Calculated properties

Task: estimate the DFT (PBEsol) result for a (100) film of LaCoPO (about 10 Å thick, with Y for the outermost La) (remark: doubtful).
Answer: D(E) averaged from about 0.2 eV below to about 0.2 eV above E_F 0.295 states/eV per atom

Q: What does GAM give for the (11-20) surface of TiTaZnC (R3m) (6.1 Å film)?
A: The D(E) averaged from about 0.2 eV below to about 0.2 eV above E_F is 0.844 states/eV per atom.